Simulation summary

With PBEsol, we obtain for Ge3LaNi (I4mm, No. 107) a bulk modulus B0 of 103 GPa.

Calculations on Hg2ZrTe2 (R3m) with r²SCAN+rVV10 yield an E_f of -0.59 eV per atom.

With HSE06, we obtain for Hg2MoO4 (C2/c) a theoretical Eg (direct) of 3.62 eV, a theoretical SOC-corrected band gap of 3.19 eV, a calculated density of 7.40 g/cm³ and a decomposition energy (negative if stable) of 33 meV atom⁻¹.

With r2SCAN, we obtain for NdCrOSe2 (C2/m) an E_f of -2.09 eV per atom.

Calculations on HPa (Fm-3m, No. 225) with PBEsol yield a calculated density of 13.58 g/cm³, a decomposition energy (negative if stable) of 188 meV atom⁻¹ and a total DOS at the Fermi energy of 1.92 per eV per atom.

Calculations on YPaO4 (I41/amd) with TASK yield a theoretical band gap of 3.64 eV.

Calculations on MnNbTe (F-43m) with HSE06, on the structure from r²SCAN+rVV10, of the electrons alone, at long wavelengths yield a Δn (HSE06) of 0.000 and a n_HSE06 of 4.828.

With r2SCAN, we obtain for Br2Cl2MgNaRb (Pmc2_1, No. 26) a theoretical Eg (direct) of 5.08 eV.